Calculated properties

monoclinic PbGe3O8 (space group P2) by SCAN (remark: doubtful: it includes the strain energy of another functional's geometry) -> mixing energy relative to PbO2 and GeO2 in the Pbcn structure 58.59 meV/atom